Task: estimate the DFT (PBEsol) result for a substitutional lutetium impurity at the lanthanum site (Lu_{La}) in cubic CuPdLaCa (space group F4̄3m) (1/8 substitution).
Answer: average DOS within approximately ±0.4 eV of the Fermi level 0.630 states/eV per atom

Task: estimate the OFR2 result for a (0 0 1)-oriented tetragonal ScBa₂O₄ surface (space group I4/mmm) (19.8-Å-thick slab).
Answer: workfunction 4.02 eV